First-principles data

Crystal & Case & Theory & Remark & Result \\
\hline
a free-standing (001) film of 2 cation layers cut from monoclinic (P21/c) Hf0.5Zr0.5O2 & Hf and Zr in alternate planes, with 2 × (O replaced by 2 F) on each face per 27 Å² cell & r2SCAN+rVV10 & not checked against measurements & average bond length d_avg in cation layer 1 counted from the side where the vacuum level is higher 2.089 angstrom; average bond length d_avg in cation layer 2 counted from the side where the vacuum level is higher 2.087 angstrom \\
unsupported (010) nanosheet comprising 6 cationic layers of antipolar Pbca-ZrO₂ & indexed on a 10.1 × 5.3 × 5.1 Å cell, at +1.5% biaxial strain, bare & r2SCAN+rVV10 & not checked against measurements & mean cation–anion bond length in cation layer 1 (numbered from the surface, average of the two faces) 2.068 angstrom; mean cation–anion bond length in cation layer 2 (numbered from the surface, average of the two faces) 2.153 angstrom; mean cation–anion bond length in cation layer 3 (numbered from the surface, average of the two faces) 2.161 angstrom \\
M-phase (P21/c) HfO₂ (110) film with 6 layers of metal ions and vacuum on both sides & bare & r2SCAN+rVV10 & not checked against measurements & mean cation–anion bond length in cation layer 1 (numbered from the surface, average of the two faces) 2.063 angstrom; mean cation–anion bond length in cation layer 2 (numbered from the surface, average of the two faces) 2.121 angstrom; mean cation–anion bond length in cation layer 3 (numbered from the surface, average of the two faces) 2.116 angstrom \\